Simulation summary

Within r²SCAN, a Ga atom (bonded to 4 O; 2.67 Å from the defect) at interstitial H (charge -1; as a hydroxyl; nearest metals Ga at 2.3 Å, Zn at 2.6 Å, Ga at 2.7 Å, Ga at 3.0 Å and In at 3.6 Å) in a-InGaZnO4 at a low density of 5.24 g/cm³ (remark: such values missed their lab check; a learned potential made the glass; metals trap two of the electrons, and in HSE06 such forms are almost never as stable as charge +1) is found to have a nuclear quadrupole coupling constant C_Q of ⁷¹Ga of -25.5 MHz and an asymmetry parameter η of the electric field gradient tensor of 0.69.